Simulation summary

[transition-state theory on optB88-vdW//r²SCAN+rVV10] amorphous MoO3 with 4.1 OH per nm² (a model of molybdenum's native oxide), reaction O-H* + SiMe3(NMe2) → O-SiMe3* + HNMe2 (SiMe3(NMe2) = (dimethylamino)trimethylsilane), 1.46 nm² cell, gas at 10 Pa (remark: r2SCAN+rVV10 missed its lab check on sticking probabilities; a lower, reacted state exists; an electron probably moves on adsorption; from a constrained structure, not a true saddle; one patch of a glass that a learned potential made; the adsorbed molecule is an ion; with estimated vibrations): Arrhenius activation energy for reaction from the adsorbed state (250 °C) = 0.45 eV, log k (base 10, k in s⁻¹) for the surface reaction from the adsorbed state at 250 °C = 6.3
[HSE06 on r²SCAN geometries] amorphous InGaZnO4 of low density (5.53 g/cm³), Zn atom (bonded to 4 O; 3.44 Å from the defect) at interstitial H (charge -1; as H on metal; nearest metals Zn at 1.7 Å, In at 1.9 Å, Zn at 2.9 Å, In at 2.9 Å and In at 3.4 Å) (remark: such values missed their lab check; a learned potential made the glass; usually not the lowest form at this charge): ⁶⁷Zn C_Q = 28.6 MHz
[r²SCAN] Zr-doped Pca21 HfO2, 50% of cation sites, with (010)-layered dopants occupying adjacent cation planes in sequence, stress-free Hf16Zr16O64 supercell, uniform polarization switching with interchange of the polar and nonpolar layers (remark: not checked against measurements; another path to the same state is lower): polarization switching barrier = 70.7 meV per formula unit
[PBE0-D3(BJ)//ωB97X-D3(BJ)] gas-phase dissociative electron attachment e⁻ + SiEtF3 → SiEtF2⁻ + F (remark: not checked against measurements): thermochemical reaction threshold ΔE(0 K) = 5.28 eV
[binary-encounter-Bethe (BEB) theory on Hartree-Fock orbitals with an ωB97M-V threshold] gaseous MoO(NH2)2, name: diamidooxomolybdenum (remark: not checked against measurements; Hartree-Fock's electronic state may differ from DFT's; a ground state's spin is unsure): total cross section for ionization by electron impact at 50 eV = 10.5 Å², total cross section for ionization by electron impact at 70 eV = 11.3 Å², total cross section for ionization by electron impact at 100 eV = 11.2 Å², total cross section for ionization by electron impact at 200 eV = 9.18 Å², total cross section for ionization by electron impact at 500 eV = 5.55 Å², total cross section for ionization by electron impact at 1000 eV = 3.40 Å²
[rev-vdW-DF2] OSiO* on Al/Ni-terminated NiAl(110): sum of net atomic Bader charges over the adsorbate = -1.22 e, adsorption-induced work function change at a coverage of one adsorbate per 0.94 nm² = 0.50 eV, maximum harmonic vibrational wavenumber of the adsorbate = 1026 cm-1
[r²SCAN] a-In–Ga–Zn–O with cation ratio In:Ga:Zn = 1:2:1, Zn atom (bonded to 4 O; 3.71 Å from the defect) at an O vacancy holding two H (charge +2; as one H on metal and a hydroxyl; the missing O was bonded to 1 In, 2 Ga and 1 Zn; nearest metals Ga at 1.7 Å, Ga at 2.2 Å, In at 2.4 Å, Zn at 2.5 Å and Zn at 3.6 Å) (remark: such values missed their lab check; a learned potential made the glass): ⁶⁷Zn C_Q = 17.3 MHz, quadrupole asymmetry parameter η = 0.77
[r²SCAN+rVV10] alpha-cristobalite SiO2(101) with 4.9 surface Si-H sites/nm², (dimethylamino)trimethylsilane adsorbed, 1.63 nm² surface unit cell: shortest H–Si distance between the molecule and the surface (H in the molecule, Si in the surface) = 3.12 Å, net molecular charge in the adsorbed state (Bader partitioning) = 0.00 e
[rev-vdW-DF2] C6H6-covered Si-terminated (10-11) surface of hexagonal MoSi2, 1.78 nm² surface supercell: work function at an adsorbate density of 3.9 nm⁻² = 4.39 eV, layer-averaged Bader charge of the adsorbates at a surface density of 3.9 nm⁻² = -0.14 e
[CCSD(T)//ωB97X-D3(BJ)] gas-phase DEA pathway from SiF2(SH) to the fragment anion SH⁻ and its neutral counterpart SiF2 (remark: not checked against measurements): thermochemical reaction threshold ΔE(0 K) = -0.53 eV
[rev-vdW-DF2 on r²SCAN+rVV10 geometries] one CO2 molecule on free-standing monolayer h-BN with a four-atom hole (one N and its three neighbours) whose 6 rim atoms are replaced by O (remark: r2SCAN+rVV10 missed its lab check on the few such cases measured): physisorption energy (negative if bound) = -0.210 eV, potential energy at the intrapore minimum (free-gas limit taken as zero) = 0.164 eV
[r²SCAN ΔSCF on r²SCAN+rVV10 geometries] bare Si(100), with buckled dimers (p(2×2)), C atom (bonded to O and Mo; C-O 1.14 Å, C-Mo 2.11 Å; one of 2 alike) of intact adsorbed Mo(CO)6, coverage 0.85 per nm² (remark: its lab check passed, but had no case like this; at best metastable, as a reacted form is lower; less sure, as electrons probably drifted into a level that the hole pulls down): C 1s core-level binding energy (CLBE, from the surface's pre-adsorption vacuum level, aligned to one measured peak) = 292.45 eV
[ωB97M-V//ωB97X-D3(BJ)] ion-pair production in the gas phase (e + GaClI → GaI⁺ + Cl⁻ + e) (remark: not checked against measurements): thermochemical reaction threshold ΔE(0 K) = 7.65 eV
[RPBE] Σ7 (321)[-111] symmetric tilt grain boundary in CsCl-type RhAl (remark: not checked against measurements): E_GB = 1.119 J/m²
[B3LYP-D4/C-PCM with no outer waters] [Ba(NH3)(H2O)8]2+ cation in aqueous media, capped square antiprismatic, singlet: length of the O–H bond to the most positive H atom = 0.970 Å, zero-point energy correction = 579.3 kJ/mol, coordination number of the Ba center = 9
[optB88-vdW//r²SCAN+rVV10] bare Ru(0001), reaction Ru(dmbd)(CO)3 → C9H9O3Ru* + H* (by C-H scission; Ru(dmbd)(CO)3 = tricarbonyl(2,3-dimethylbutadiene)ruthenium) at a full inhibitor layer of 3-hexyne (bound by hexyne → C6H9* + ½ H2; 3.2 per nm²), less one molecule per cell,, 1.57 nm² cell (remark: not checked against measurements): TS energy relative to separated reactants = 0.85 eV, ΔE‡ (from the adsorbed state) = 1.52 eV, TS energy on the inhibited surface relative to that on the uninhibited surface, each at its best site = 3.72 eV
[r²SCAN] a-In–Ga–Zn–O with cation ratio In:Ga:Zn = 4:2:3, Zn atom (bonded to 4 O; 3.43 Å from the defect) at interstitial H (charge -1; as a hydroxyl; nearest metals Zn at 2.7 Å, Ga at 2.7 Å, Zn at 2.7 Å, In at 2.8 Å and In at 3.0 Å) (remark: not checked against measurements; a learned potential made the glass; metals trap two of the electrons, and in HSE06 such forms are almost never as stable as charge +1; includes a lasting rearrangement of the glass; without the cell's charged background, about 0.2 eV higher per unit of positive charge; with the core hole its sign may differ): initial-state Zn 1s core-level binding energy shift relative to the Zn average in the defect-free film = 0.19 eV, initial-state Zn 1s core-level binding energy shift relative to the same atom in the defect-free structure = -0.08 eV
[PBEsol ΔSCF on r²SCAN+rVV10 geometries] distorted, bare (100) slab of cubic TaN, Mo atom (bonded to 2 O and 2 Cl, and to N of the surface) of intact adsorbed MoO2Cl2, surface coverage 0.65 nm⁻² (remark: its lab check passed, but had no case like this; the thin slab distorts; the surface is metastable, as it has a lower form; the slab is probably too thin, so it may be 0.4 eV off; its calibration, in a metal, may not carry over; less sure for a transition metal in a compound): molybdenum 3d5/2 electron binding energy below the Fermi level after calibration against a single experimental peak = 228.59 eV
[ωB97M-V/SMD//B3LYP-D4] reaction of the silicon oxynitride model cluster Si(OSiH3)(NH2)2-NHSiH3 with HF and H3O⁺ in water to break the Si–N bond, with 3 extra water molecules treated explicitly, 1 mol L⁻¹ preassembled etchant, via an associative pathway (remark: this method missed its lab check): electronic energy of the pre-reaction complex with respect to the separated reactants = -94.8 kJ/mol, electronic energy change from the isolated reactants to the first TS (silicon–fluorine bond formation and hydrogen transfer) = -84.8 kJ/mol, electronic energy change from the separated reactants to the first intermediate (adduct) = -132.6 kJ/mol, relative electronic energy of TS2 (2 H transfers, separated reactants as zero) = -133.4 kJ/mol, E_elec rel. to isolated reactants (2nd intermediate, adduct) = -181.5 kJ/mol, E_el(TS3, Si–O forming) − E_el(separated reactants) = -154.5 kJ/mol
[r²SCAN+rVV10] clean (-111)-oriented monoclinic ZrO2 surface, F atom (in C4F4; bonded to C; F-C 1.35 Å; one of 2 alike) of reacted hexafluorobutadiene (split into C4F4 (on O and Zr) and 2 × F (on Zr)), surface coverage 0.75 nm⁻² (remark: other products may be lower): z coordinate relative to the highest non-hydrogen atom of the slab without adsorbate = 2.9 Å
[ωB97M-V//ωB97X-D3(BJ)] gas-phase dissociation In(NMe2)2 → In(NMe2) + NMe2 (remark: not checked against measurements): bond dissociation energy (BDE) at 0 K = 0.59 eV
[DD-r²SCAN] monoclinic HfO2 (P21/c), Ru on Hf's site, net spin 0 μB at charge -2 and 1 μB at charge -3 (remark: a lower electronic state was found; one charge is never the lowest (negative U); the host also self-traps holes; such values missed their lab check): vertical optical emission energy, defect to valence band, charge -3 before capture = 2.97 eV
[r²SCAN + Boltzmann transport with a constant mean free path] Ni2SrAs2 (I4/mmm, No. 139), r²SCAN geometry (remark: not checked against measurements): orbital contribution to the transverse MR ratio (3-axis avg., B·λ = 100 T·nm) = 1.1 %, orbital contribution to the transverse MR ratio (3-axis avg., B·λ = 1000 T·nm) = 34 %, orbital Δρ_∥/ρ_0 averaged over three axes at Bℓ = 100 T·nm = 0.38 %, orbital Δρ_∥/ρ_0 averaged over three axes at Bℓ = 1000 T·nm = 10 %
[RPBE//rev-vdW-DF2] SiH2(CH3)2 adsorbed on Cu(111) (remark: the same calculation in rev-vdW-DF2 missed its lab check): adsorption energy E_ads (negative = bound) = 0.42 eV, formation energy referenced to gas-phase CH4, SiH4 and H2 = 1.07 eV
[scalar-relativistic r²SCAN] two-atom system of uncharged Be and Tl in free space, lowest-energy electronic solution found, interaction potential in units of the bare nucleus–nucleus Coulomb energy (remark: not checked against measurements; lacks spin-orbit coupling, which matters here): screening function at an interatomic distance of 1.3 Å = 0.00403, screening function at an interatomic distance of 1.4 Å = 0.00289, screening function at an interatomic distance of 1.5 Å = 0.00204, screening function at an interatomic distance of 1.6 Å = 0.00140, screening function at an interatomic distance of 1.8 Å = 0.000602, screening function at an interatomic distance of 2 Å = 8.87e-05
[PBEsol] cadmium-doped wurtzite ZnO (16.7% of cation sites), fully relaxed, single Zn40Cd8O48 SQS, single domain (remark: the same calculation in r2SCAN+rVV10 missed its lab check; the gap is narrow, which makes responses unsure): d33 = 14.9 pm/V, d31 = -7.3 pm/V, d15 = -16.0 pm/V, d33,f (clamped film, along c) = 6.81 pm/V
[optB88-vdW on rev-vdW-DF2 geometries] unmodified molybdenum (110), ordered monolayer of the thiol C4H10S (R-SH → RS* + ½ H2, R = butyl), packing density 4.77 molecules/nm², 1 per supercell (remark: this kind of calculation missed its lab check; such changes were mostly too negative; noisy by about 0.05 eV): work-function modification Δϕ due to the coating = -2.21 eV
[r²SCAN] glassy Ga2O3, O atom (bonded to 3 Ga; 3.13 Å from the defect) at interstitial H (charge -1; as a hydroxyl; nearest metals Ga at 2.3 Å, Ga at 2.5 Å, Ga at 2.6 Å, Ga at 2.9 Å and Ga at 3.2 Å) (remark: such values missed their lab check; a learned potential made the glass; metals trap two of the electrons, and in HSE06 such forms are almost never as stable as charge +1; includes a lasting rearrangement of the glass): C_Q(¹⁷O) = 6.31 MHz, quadrupole asymmetry parameter η = 0.46
[r²SCAN+rVV10] hydrogenated amorphous carbon with 36 atomic percent hydrogen (simulated as C96H54), reaction C=C + H2O → C(OH)-CH of one molecule with one C=C bond, at one 1.33 Å bond picked as typical, with the attacked C bonded to 3 C, and the double bond's other C to 3 C at angles of 108° and 125° to the bond, with the molecule beside it, before it reacts (remark: the glass is a bond-switching model): distance from the attacked C to the double bond's other C = 1.34 Å, distance between the attacked C and the O of the molecule = 3.09 Å, interatomic distance between the reacting molecule's O and the migrating H = 0.97 Å, distance from the double bond's other C to the transferred H = 2.85 Å
[HISS] near-interface oxygen vacancy in a-SiO2/a-InGaZnO4, interface 1, depth 1.3 Å into a-InGaZnO4, CN(Ga) = 1, CN(In) = 2 (remark: one site in one model; shallow levels aren't counted; a lower structure may be missing): stable charge state at the a-InGaZnO4 VBM = 2 e, stable charge state at the CBM of amorphous InGaZnO4 = 0.00 e
[transition-state theory with Eckart tunneling on ωB97M-V//ωB97X-D3(BJ)] the gas-phase reaction WCl5 + Si(OH)(OSiH3)3 → W(OH)Cl4 + SiCl(OSiH3)3, second reactant: a molecular model of a lone silanol; surface modeled: silica (remark: not checked against measurements; strong spin-orbit coupling is left out): common logarithm of the high-pressure limiting rate coefficient in cm³ molecule⁻¹ s⁻¹ at 100 °C = -21.2, common logarithm of the high-pressure limiting rate coefficient in cm³ molecule⁻¹ s⁻¹ at 200 °C = -20.4, common logarithm of the high-pressure limiting rate coefficient in cm³ molecule⁻¹ s⁻¹ at 300 °C = -19.8, common logarithm of the high-pressure limiting rate coefficient in cm³ molecule⁻¹ s⁻¹ at 400 °C = -19.4
[r²SCAN+rVV10] pseudomorphic Ru on bare ZrN(100), 1 monolayer: work function Φ = 3.45 eV, minimum first-layer–substrate N distance = 1.98 Å, q_Bader per atom (first layer) = -0.40 e, top-layer spin magnetic moment per atom (Hirshfeld, absolute value) = 0.00 μ_B, d-band center of the topmost atomic layer (E_F = 0) = -0.90 eV